r²SCAN gives Ba₂Zn₄AlGaGe₂ (Amm2) (remark: without LO-TO splitting) a highest-frequency Γ mode without LO–TO splitting of 275 cm-1. HSE06 predicts that Li₂TlPBr₆ (R-3) has a mean atomic volume of 30.5 Å³/atom. PET-OMat-S (machine-learned potential) predicts that La₃Fe₆Si₂Ge (C2/m) has an arithmetic mean of the Voigt and Reuss shear moduli of 37.81 GPa, a Hill-averaged Young's modulus of 99.73 GPa, a frequency of the highest optical mode at Γ in the computed cell of 390.4 cm-1, an alloy formation enthalpy from the R-3m parent compounds LaFe₂Si and LaFe₂Ge of 0.426 meV atom⁻¹, a Hill-averaged Poisson ratio of 0.319 and a polycrystalline longitudinal elastic wave velocity vl of 4.673 km/s. B1WC gives CdHgSe₂ (P-4m2) (remark: doubtful: the run may have ended in a false, metastable or unconverged electronic or spin state) a calculated electronic band gap of 0.30 eV. r²SCAN predicts that RbK₂InCl₄ (P2/m) (ε_biax = -1.5% in the (001) plane) has a strain energy per atom of 0.968 meV atom⁻¹ and a direction-averaged in-plane stress σip (positive for tension) of -0.324 GPa. PBEsol predicts that Sr2ZrTiO6 (C2/m) (remark: doubtful) has a harmonic average of the effective mass of holes over crystal directions of 2.086 m_e. r²SCAN gives LaAgMo₂O₈ (I-4) (ε_biax = -1.5% in the (001) plane) a perpendicular strain ε⊥ along the (001) normal of 1.553 %. LDA predicts that Hf₂ZrRh (P4/mmm) has a calculated electronic band gap of 0.00 eV.